At the r2SCAN+rVV10 level, monoclinic Ge4SSe2Te [Pm] (+1.5% strain applied along the [100] axis) shows a strain-induced change in total energy of 0.292 meV per atom and a tension-positive uniaxial stress of 0.336 GPa.

At the rSCAN level, Ag3AuCu2Sn2 [Amm2] (-2.25% biaxial strain in the (001) plane, other dimensions held) (remark: doubtful) shows a strain-induced change in total energy of 12.65 meV per atom.

According to GFN1-xTB (tight binding), trigonal SnGe4Si [P3m1] (under biaxial strain of -0.75% in the (11-20) plane) has a strain-induced change in total energy of 1.022 meV per atom and an average in-plane stress (σxx + σyy)/2 (tensile > 0) of -0.896 GPa.

According to PBE, tetragonal Al2AsSb [P-4m2] (+2% strain applied along the [110] axis) has a strain-induced change in total energy of 2.192 meV per atom and a tension-positive uniaxial stress of 1.329 GPa.

At the PBE+D3 level, trigonal LiCaGaAs2 [P3m1] (under biaxial strain of -2.4% in the (0001) plane) shows a strain-induced change in total energy of 9.051 meV per atom and an average in-plane stress (σxx + σyy)/2 (tensile > 0) of -2.997 GPa.

At the PBEsol level, BaPbSn2O6 [P4/mmm] (+1% uniaxial strain along [100], other dimensions held) shows a strain-induced change in total energy of 0.998 meV per atom and a tension-positive uniaxial stress of 2.677 GPa.

At the rev-vdW-DF2 level, C [R-3m] (-3% biaxial strain in the (0001) plane) shows a strain-induced change in total energy of 66.56 meV per atom and an average in-plane stress (σxx + σyy)/2 (tensile > 0) of -42.33 GPa.

At the r2SCAN+D3(BJ) level, trigonal NbMoS4 [P-3m1] (under biaxial strain of -0.8% in the (0001) plane) shows a strain-induced change in total energy of 2.215 meV per atom and an average in-plane stress (σxx + σyy)/2 (tensile > 0) of -2.224 GPa.

According to Stillinger-Weber (force field), HgZnTe2 [P-4m2] (-0.75% uniaxial strain along [110]) has a strain-induced change in total energy of 0.194 meV per atom and a tension-positive uniaxial stress of -0.266 GPa.

At the GFN1-xTB (tight binding) level, monoclinic SiGe [Cm] (uniaxial [100] strain of +3%, laterally clamped) shows a strain-induced change in total energy of 7.958 meV per atom and a tension-positive uniaxial stress of 3.545 GPa.

According to PBE+D3(BJ), Sb4Se3Te3 [Pm] (-2% uniaxial strain along [100]) has a strain-induced change in total energy of 1.364 meV per atom and a tension-positive uniaxial stress of -0.733 GPa.

At the PBEsol level, monoclinic Sc3InGaN5 [Cm] (under biaxial strain of +1.2% in the (001) plane) shows a strain-induced change in total energy of 3.518 meV per atom and an average in-plane stress (σxx + σyy)/2 (tensile > 0) of 4.275 GPa.

At the GFN1-xTB (tight binding) level, TiN (-1% strain applied along the [001] axis) shows a strain-induced change in total energy of 0.731 meV per atom and a tension-positive uniaxial stress of -2.797 GPa.

According to PBE, rhombohedral ScIn2GaO6 [R3] (under biaxial strain of -1.5% in the (0001) plane) has a strain-induced change in total energy of 6.085 meV per atom and an average in-plane stress (σxx + σyy)/2 (tensile > 0) of -5.203 GPa.

According to PET-OMat-S (machine-learned potential), trigonal ReRu [P3m1] (under biaxial strain of +3% in the (0001) plane, other dimensions fixed) has a strain-induced change in total energy of 56.73 meV per atom and an average in-plane stress (σxx + σyy)/2 (tensile > 0) of 19.40 GPa.

At the GFN1-xTB (tight binding) level, orthorhombic Al3P2As [C222] (under biaxial strain of +2.4% in the (001) plane) shows a strain-induced change in total energy of 6.899 meV per atom and an average in-plane stress (σxx + σyy)/2 (tensile > 0) of 2.087 GPa.

According to PBEsol, tetragonal rutile SnO2 (under biaxial strain of +2% in the (001) plane) has a strain-induced change in total energy of 7.885 meV per atom and an average in-plane stress (σxx + σyy)/2 (tensile > 0) of 5.343 GPa.

According to rev-vdW-DF2, WMoSTe3 [P3m1] (+2% biaxial strain in the (0001) plane, other dimensions held) has a strain-induced change in total energy of 9.844 meV per atom and an average in-plane stress (σxx + σyy)/2 (tensile > 0) of 3.353 GPa.

At the PET-OMat-S (machine-learned potential) level, Ti4Co7Ge3Si3 [R3m] (-2% biaxial strain in the (0001) plane) shows a strain-induced change in total energy of 12.59 meV per atom and an average in-plane stress (σxx + σyy)/2 (tensile > 0) of -8.196 GPa.

According to SevenNet-l3i5 (machine-learned potential), VMoC [P3m1] (-0.5% biaxial strain in the (11-20) plane) has a strain-induced change in total energy of 0.614 meV per atom and an average in-plane stress (σxx + σyy)/2 (tensile > 0) of -1.659 GPa.

According to RPBE, tetragonal GaAlP2 [P-4m2] (under biaxial strain of +0.5% in the (001) plane) has a strain-induced change in total energy of 0.426 meV per atom and an average in-plane stress (σxx + σyy)/2 (tensile > 0) of 0.629 GPa.

According to PBEsol, monoclinic TiSiO4 [P2] (+0.75% strain applied along the [010] axis) has a strain-induced change in total energy of 0.063 meV per atom and a tension-positive uniaxial stress of 0.271 GPa.

According to PET-OMAD-S (machine-learned potential), Ga2AlP3 [C222] (-3% biaxial strain in the (010) plane) has a strain-induced change in total energy of 14.50 meV per atom and an average in-plane stress (σxx + σyy)/2 (tensile > 0) of -3.946 GPa.

At the PBEsol level, tetragonal BaSrHf2O6 [P4/mmm] (under biaxial strain of -1% in the (100) plane) shows a strain-induced change in total energy of 3.898 meV per atom and an average in-plane stress (σxx + σyy)/2 (tensile > 0) of -4.280 GPa.

At the PET-OMat-S (machine-learned potential) level, Hf2Au [I4/mmm] (+4.5% biaxial strain in the (001) plane, other dimensions held) shows a strain-induced change in total energy of 65.31 meV per atom and an average in-plane stress (σxx + σyy)/2 (tensile > 0) of 10.37 GPa.

At the PET-OMat-S (machine-learned potential) level, ZrTa2N3 [C2/m] (-0.75% uniaxial strain along [001]) shows a strain-induced change in total energy of 0.329 meV per atom and a tension-positive uniaxial stress of -1.284 GPa.

According to MACE-MPA-0 (machine-learned potential), cubic FeAl [Pm-3m] (uniaxial [001] strain of +2%, laterally clamped) has a strain-induced change in total energy of 2.486 meV per atom and a tension-positive uniaxial stress of 3.175 GPa.

According to PBE, tetragonal Ag2PbGeSe4 [I-4] (+1% strain applied along the [110] axis) has a strain-induced change in total energy of 0.218 meV per atom and a tension-positive uniaxial stress of 0.238 GPa.

According to PET-MAD-S 1.6 (machine-learned potential), rhombohedral Ni3SnPbS2 [R-3m] (under biaxial strain of +3% in the (0001) plane) has a strain-induced change in total energy of 7.477 meV per atom and an average in-plane stress (σxx + σyy)/2 (tensile > 0) of 2.307 GPa.

According to r²SCAN, tetragonal Pb2FeTaO6 [P4/mmm] (under biaxial strain of +2.4% in the (001) plane) (remark: not the ground state; doubtful) has a strain-induced change in total energy of 14.93 meV per atom and an average in-plane stress (σxx + σyy)/2 (tensile > 0) of 7.463 GPa.

At the SevenNet-0 (machine-learned potential) level, monoclinic Al4SnO8 [C2/m] (under biaxial strain of +1.5% in the (001) plane) shows a strain-induced change in total energy of 4.888 meV per atom and an average in-plane stress (σxx + σyy)/2 (tensile > 0) of 4.745 GPa.

According to PET-OMat-S (machine-learned potential), monoclinic CoPdSi2 [P21] (uniaxial [010] strain of +3%, laterally clamped) has a strain-induced change in total energy of 7.659 meV per atom and a tension-positive uniaxial stress of 6.040 GPa.